When WS₃ (P6/mmm) is calculated with PBEsol, the formation energy is -0.06 eV per atom.